Simulation summary

| crystal | space group | theory | result |
|---|---|---|---|
| Li2Cr5O7 | P-1 | r2SCAN+U | magnetic moment per atom 0.00 μ_B/atom |
| LiLuTe2 | P-421m | r2SCAN+rVV10 | density ρ 6.40 g/cm^3; cohesion energy 4.21 eV per atom |
| lithium hydrogen selenide | R-3 | DFT-PBE | volume per atom 23.3 Å3/atom |
| Na2LiAlAs2 | Ibam | r2SCAN+rVV10 | density ρ 3.12 g/cm^3; energy above the convex hull of competing phases 10 meV atom⁻¹; cohesion energy 3.05 eV per atom |
| TiRhAs | Pnma | DFT (r2SCAN) | E_form -0.96 eV per atom |
| Co4Be3As | Im-3m | DFT (r2SCAN) | E_form -0.19 eV per atom |
| RbNb3O2N4 | C2/m | r2SCAN+rVV10 | density ρ 4.95 g/cm^3; energy above the convex hull of competing phases 34 meV atom⁻¹; cohesion energy 6.23 eV per atom |
| Cu3(NH3)4Br4 | I4/m | hybrid DFT (HSE06) | calculated Eg 2.51 eV |